MACE-MPA-0 (machine-learned potential) predicts that AgZnNO$_{4}$ in I-4, no. 82 has a formation enthalpy of -0.46 eV atom⁻¹. GGA-PBEsol predicts that NbCuIn$_{2}$ in P4/mmm, no. 123 has a volume per atom of 17.6 Å³/atom. HSE predicts that MoAs in P-6m2, no. 187 (in the unit cell of MoP) has a theoretical E$_{g}$ of 0.00 eV. HISS gives Nb$_{3}$CoMo$_{4}$ in P4/mmm, no. 123 an electronic density of states near the Fermi level (within about 0.2 eV) of 0.432 states/eV per atom, a near-E$_{F}$ spin polarization of 7.08 % and a maximum atom-resolved spin moment of 2.085 Bohr magnetons. GGA-PBEsol gives RbAuSe in Cmcm, no. 63 (in the unit cell of CsAuSe) a hole conductivity effective mass (directional harmonic mean) of 0.828 m_e. PET-OMat-S (machine-learned potential) predicts that CaAg$_{3}$Ge in P4mm, no. 99 has a C$_{44}$ of 25.34 GPa, a Poisson's ratio (Hill) of 0.363, a speed of sound (longitudinal, polycrystalline) of 3.486 km s⁻¹, a polycrystalline transverse sound velocity of 1.615 km s⁻¹ and a Debye temperature Θ$_{D}$ from the average sound velocity of 194.2 K. PET-OMat-S (machine-learned potential) predicts that LiBTiO$_{4}$ in I-4, no. 82 has a C$_{44}$ of 45.83 GPa, a Poisson's ratio (Hill) of 0.234, a speed of sound (longitudinal, polycrystalline) of 6.598 km s⁻¹, a polycrystalline transverse sound velocity of 3.887 km s⁻¹ and a Debye temperature Θ$_{D}$ from the average sound velocity of 573.8 K. PET-OMat-S (machine-learned potential) gives ScTiMn4 in F-43m (-3% biaxial strain in the (111) plane) a strain-induced change in total energy of 15.57 meV/atom and an average in-plane stress (tensile positive) of -6.805 GPa. GGA-PBEsol gives CsTlTiF6 in P312 a volume per atom of 22.3 Å³/atom. LDA gives Sc$_{2}$Ge in P-3m1, no. 164 a lowest q = 0 optical phonon frequency ν$_{opt}$ (minus sign if imaginary) of 186.5 1/cm. GGA-PBEsol predicts that Bi$_{2}$SSe$_{2}$ in Pnnm, no. 58 has a length of lattice vector a of 5.843 Å, a b lattice parameter of 12.58 Å, a lattice constant c of 4.025 Å, a crystal density of 6.825 g cm⁻³ and a nearest-neighbor distance averaged over all atoms of 2.843 Å. SevenNet-l3i5 (machine-learned potential) predicts that Pt$_{3}$Au$_{2}$Cu in P-3m1, no. 164 (under uniaxial strain of -1.5% in the [1-100] direction, other dimensions fixed) has a strain-induced change in total energy of 3.324 meV/atom and a σ (uniaxial, tension positive) of -4.607 GPa.